{"compound": "ordered Cd0.5Hg0.5Br2", "system": "2D slab", "method": "HSE06@PBE", "calculated electronic band gap [eV]": 3.26}
{"compound": "Pb3Ti2SnO9", "space_group": "Cm, no. 8", "system": "+3% shear strain between [001] and [010]", "method": "PBEsol", "calculated electronic band gap [eV]": 2.16}
{"compound": "BiSbSTe2", "space_group": "Pm, no. 6", "system": "+0.75% biaxial strain in the (001) plane", "method": "B3LYP", "calculated electronic band gap [eV]": 0.97}
{"compound": "rutile SnO2", "space_group": "P42/mnm", "system": "+0.75% biaxial strain in the (110) plane", "measured": "unstrained SnO2 (P42/mnm): band gap = 3.5 eV (approximate)", "method": "HSE06", "calculated electronic band gap [eV]": 2.28}
{"compound": "AlBN2", "space_group": "P3m1, no. 156", "method": "HSE06", "calculated electronic band gap [eV]": 5.35}
{"compound": "paraelectric LiTaO3", "measured": "LiTaO3 (R3c): band gap = 4.6 eV", "method": "HSE06@PBE", "calculated electronic band gap [eV]": 5.09}
{"compound": "GaAl2As3", "space_group": "I-4m2, no. 119", "system": "+2% biaxial strain in the (001) plane, other dimensions held", "method": "r²SCAN", "calculated electronic band gap [eV]": 1.26}
{"compound": "PtSe2", "system": "2D slab", "method": "PBEsol", "calculated electronic band gap [eV]": 1.35}
{"compound": "ScGe2SbTe5", "space_group": "P3m1, no. 156", "method": "PBE", "calculated electronic band gap [eV]": 0.41}
{"compound": "TaNb3S8", "space_group": "P2/m", "system": "+1% biaxial strain in the (001) plane", "method": "PBE+D3(BJ)", "calculated electronic band gap [eV]": 0.00}
{"compound": "MgCdZnO3", "space_group": "Cm, no. 8", "system": "at 8 GPa", "method": "PBEsol", "calculated electronic band gap [eV]": 0.88}
{"compound": "LaYO3", "space_group": "P3m1, no. 156", "system": "+3% biaxial strain in the (0001) plane, other dimensions held", "method": "GW (G0W0@PBE)", "calculated electronic band gap [eV]": 5.48}